compound  space group  system  method  remark  result
dissociative electron attachment to gas-phase PdO(OH) producing PdO⁻ and OH  -  -  CCSD(T)//ωB97X-D3(BJ)  not checked against measurements  0 K thermochemical threshold energy 1.03 eV
Os2Al3  I4/mmm  Os on Al's site, the 4e Al site  RPBE + defect scattering theory  not checked against measurements; it's magnetic in only some functionals  isotropic average of the dilute-limit defect resistivity per at.% 63.1 μΩ cm per at.%
CH2CHCHCO adsorbed on the Ir(211) surface  -  -  RPBE//rev-vdW-DF2  the same calculation in rev-vdW-DF2 missed its lab check on binding energies  harmonic Gibbs free energy of adsorption at 10 Pa and 200 °C -1.01 eV; harmonic Gibbs free energy of adsorption at 10 Pa and 300 °C -0.72 eV; harmonic Gibbs free energy of adsorption at 10 Pa and 400 °C -0.43 eV
the second transition state in the aqueous cleavage of the Si-O bond of Si(SiH3)3-OH (a cluster model of silicon) by F⁻  -  3 further explicit waters, etchant at 1 mol/L, associative path; at this point: Si-O breaks and 2 H transfers  ωB97M-V/SMD//B3LYP-D4  -  WBI(Si–O_leaving) 0.14; IAO partial charge of the central Si 0.55 e; IAO partial charge of the leaving oxygen atom -0.80 e
Pca2_1 Hf0.5Zr0.5O2(111) ferroelectric capacitor with Rh(111) electrodes under short-circuit boundary conditions  -  6-cation-plane slab with ordered cations, fcc Rh epitaxially strained to the slab, atomically abrupt contacts, no domain walls, zero of polarization at cubic fluorite  RPBE on r2SCAN+rVV10 geometries  the same calculation in HSE06 missed its lab check  conduction-band offset from the electrode Fermi level (P away from the interface) 1.85 eV; electron injection barrier at the electrode to which the polarization points 1.94 eV; p-type SBH (polarization away from the interface) 2.28 eV; depth of the valence-band maximum below the electrode Fermi level (P toward the interface) 2.19 eV
acetylacetone (enol) adsorbed on bare α-quartz SiO2(0001), closed by siloxane bridges  -  0.70 intact molecules per nm²  r2SCAN+rVV10  -  shortest adsorbate-surface O(ads)···Si(surf) contact (non-bonded) 3.21 angstrom
a-Al2O3 (7.2 OH/nm²)  -  full inhibitor layer of methanethiol (bound by MeSH + OH* → CH3S* + H2O), surface cell area 1.11 nm², 4.5 molecules nm⁻²  ωB97M-V//r2SCAN+rVV10  r2SCAN+rVV10 missed its lab check on layers' densities and losses; one patch of a glass that a learned potential made; the full layer is unfavourable at 200 °C and 100 Pa; the slab has a lower form  mean reaction energy, ΔE_rxn, per molecule 0.25 eV; adsorption reaction energy of the weakest-bound molecule in the layer (negative = exothermic) 0.25 eV
a-HfO2 (6.7 OH/nm²)  -  H2O adsorbed on a full inhibitor layer of 3-hexyne (bound by hexyne + H* → C6H11*; 2.5 per nm²), 1.19 nm² supercell  r2SCAN+rVV10  this method missed its lab check on layers' densities and losses; one patch of a glass that a learned potential made  energy of molecular adsorption, with negative values meaning bound -1.03 eV
amorphous InGaZnO4 of low density (5.53 g/cm³)  -  Zn atom (bonded to 4 O; 2.89 Å from the defect) at interstitial H (charge -1; as a hydroxyl; nearest metals Ga at 2.2 Å, Zn at 2.4 Å, In at 2.7 Å, Ga at 2.8 Å and Zn at 2.9 Å)  LAK on r2SCAN geometries  such values missed their lab check; a learned potential made the glass; metals trap two of the electrons, and in HSE06 such forms are almost never as stable as charge +1; includes a lasting rearrangement of the glass  ⁶⁷Zn quadrupole coupling constant (C_Q) 36.4 MHz
silicon-I  -  substitutional boron dopant next to a substitutional bismuth dopant (B_Si–Bi_Si), charge 0, atom: Si with 3 Si at 2.34 Å and 1 Bi at 2.64 Å, 2.6 Å from the defect  HSE06 ΔSCF on r2SCAN geometries  such values missed their lab check; one k-point can split like atoms by about 0.3 eV; the frozen core may make Si's shifts 10 to 20% too large  Si 2p BE shift vs. pristine crystal 0.16 eV
the fcc Rh(111) / 12.4 C atoms per nm² / fcc Rh(111) junction  -  listed from the bottom up, close-packed rows parallel, the two leads twinned  PBEsol + Landauer transport  the same calculation in r2SCAN missed its lab check on sharp joins of pure metals; an idealized interface; a lower structure may exist  AR 0.612 fΩ m²; average probability of electron reflection 57.0 %; area-normalised Landauer conductance, G/A 0.9311 ×10¹⁵ S/m²
amorphous mixed oxide of indium, gallium and zinc in the atomic proportions 3:2:1  -  O atom (bonded to 1 In, 1 Ga and 1 Zn; 3.24 Å from the defect) at an O vacancy (charge 0; the missing O was bonded to 3 In and 1 Ga; nearest metals Ga at 1.4 Å, In at 1.8 Å, In at 2.3 Å, In at 2.9 Å and Ga at 3.7 Å)  DFT (r2SCAN)  not checked against measurements; a learned potential made the glass; the structure isn't a minimum in HSE06; with the core hole its sign may differ  O 1s binding energy shift in the initial-state approximation, relative to the O mean in the pristine film -0.17 eV; initial-state contribution to the O 1s binding energy shift, referenced to the same atom with no defect present -0.22 eV
interstitial oxygen in amorphous indium gallium oxide (In:Ga = 2:1)  -  at a site where it rests at charge 0 as a peroxide ion, with O bonded to Ga at 2.14 Å, In at 2.24 Å, In at 2.44 Å, and O bonded to Ga at 2.05 Å, In at 2.23 Å, In at 2.40 Å, In at 2.63 Å  HISS  a learned potential made the glass; not checked against measurements, and a related check on crystals missed; one site in one model  transition level (0/2−) below E_c 1.72 eV; transition level (0/2−) above E_v 1.75 eV
RuAl  Pm-3m  slip by 1/2[1-11] on (110), under 2% compressive biaxial strain in the plane  DFT (r2SCAN)  not checked against measurements; this method probably overstates the magnetism  unstable stacking-fault energy, relaxed only along the normal 1147 mJ/m²; fractional slip displacement at the energy maximum, relaxed only along the plane normal 0.52; theoretical shear strength from the maximum slope of the γ-surface slip path, with relaxation only perpendicular to the slip plane 14.31 GPa; generalised stacking fault energy at complete slip, with relaxation restricted to the normal direction 584 mJ/m²
gaseous BBr2(SH)  -  name: dibromo(sulfanyl)borane  PBE0-D3(BJ)//ωB97X-D3(BJ)  not checked against measurements  vertical ionisation energy (VIE) 10.17 eV; adiabatic ionization energy 9.88 eV; adiabatic EA 0.61 eV; VDE of the anion 1.94 eV
reaction H2* → 2 H* on Si-terminated C54-TiSi2(111) precovered with 8.8 Si per nm²  -  surface cell area 1.36 nm²  r2SCAN+rVV10//rev-vdW-DF2  the same calculation in rev-vdW-DF2 missed its lab check on clean surfaces' barriers; DFT didn't follow the whole path  forward activation barrier from the adsorbed reactant 0.83 eV; reverse reaction barrier with respect to separately adsorbed products 1.41 eV; transition-state energy relative to the gas-phase reactant 0.78 eV
3-layer stack of MoSi2N4 in AbBcBbA BcCaCcB CaAbAaC stacking  -  sites labeled bottom to top, uppercase for anions and lowercase for cations  HSE06-D3(BJ) on r2SCAN+rVV10 geometries  not checked against measurements  electrostatic potential difference (vacuum above minus vacuum below) 252.7 mV; 2D electric polarization along the upward surface normal 2.237 pC/m
cleavage of the Si–N bond in the silicon nitride model cluster Si(NH2)3-N(SiH3)2 by aqueous OH⁻ in the presence of N(CH3)4⁺  -  reactants plus 3 explicit H2O, preformed etchant complex conc. 1 M, associative mechanism  ωB97M-V/SMD//B3LYP-D4  this method missed its lab check  ΔG_RC relative to isolated reactants (T = 25 °C) 20.9 kJ/mol; first transition-state free energy referenced to the reactants at infinite separation (silicon–oxygen bond formation, 25 °C) 52.0 kJ/mol; G(adduct intermediate) − G(separated reactants) at 25 °C 34.5 kJ/mol; ΔG‡ of the second TS (Si–N scission with H transfer, 25 °C) measured from the separated reactants 57.0 kJ/mol; Gibbs free energy of the product complex relative to the separated reactants at 25 °C -25.6 kJ/mol
Ca and Ge co-doped wurtzite GaN (8.33% and 8.33% of cation sites, respectively)  -  fully relaxed Ga40Ca4Ge4N48 supercell, one special quasi-random structure  hybrid DFT (HSE06)  the same calculation in r2SCAN+rVV10 missed its lab check  ε_xx^∞ (x ⊥ c) 5.16; electronic contribution-only relative permittivity ε_∞,33, 3 ∥ c 5.29
zinc-blende gallium phosphide  F-43m  germanium-for-phosphorus substitution (Ge_P), charge state -1, free-carrier scattering neglected, defect concentration 1 × 10²⁰ cm⁻³  r2SCAN + T-matrix and Boltzmann transport  this method missed its lab check on dopants that give free carriers; the defect's scattering is probably a little low  300 K lattice thermal conductivity with phonon MFPs boundary-limited to 20 nm 6.92 W/(m K); 300 K lattice thermal conductivity with phonon MFPs boundary-limited to 100 nm 16.2 W/(m K); 300 K lattice thermal conductivity with phonon MFPs boundary-limited to 1000 nm 35.2 W/(m K)
splitting of CH3NH2* into CH3* and NH2* on the Al3Ta(110) surface with aluminum as the outermost layer  -  -  RPBE//rev-vdW-DF2  -  forward activation barrier from the adsorbed reactant 1.79 eV; transition-state energy relative to the gas-phase reactant 1.18 eV
gas-phase silylation SiH(N(CH3)2)3 + SiH4 → CH3N(CH3)SiH(SiH3)N(CH3)CH3 + HN(CH3)2  -  -  transition-state theory with Eckart tunneling on r2SCAN-D4//ωB97X-D3(BJ)  not checked against measurements  log10 rate constant (cm3 molecule-1 s-1, 100 °C, high-P limit) -38.7; log10 rate constant (cm3 molecule-1 s-1, 200 °C, high-P limit) -33.4; log10 rate constant (cm3 molecule-1 s-1, 300 °C, high-P limit) -29.8; log10 rate constant (cm3 molecule-1 s-1, 400 °C, high-P limit) -27.3
interstitial oxygen in amorphous gallium zinc oxide (Ga:Zn = 5:1)  -  where at net charge 0 the defect is a peroxide dumbbell, its two O ends bound to Ga at 1.94/2.03 Å and 1.91/2.08 Å respectively  DD-PBE0  a learned potential made the glass; not checked against measurements, and a related check on crystals missed; a single hole may be bound too weakly; one site in one model; a lower form of another sort isn't counted  correlation energy U including structural relaxation -1.02 eV
rutile TiO2 with 1 Al for Ti and 1 F for O in 8 formula units  -  lowest arrangement found, (001) film at -2% biaxial strain, space group Cm, the ideal rutile cell's axes a ≤ b, single domain at 0 K and fixed strain  DFT-LDA  the same calculation in r2SCAN+rVV10 missed its lab check; undoped rutile TiO2 comes out much too soft  average total (electronic + ionic) dielectric constant 84.6; static dielectric constant perpendicular to the film 94.7; ε_s along a 79.6; static relative permittivity along the b axis 79.6; static permittivity parallel to the c axis 94.7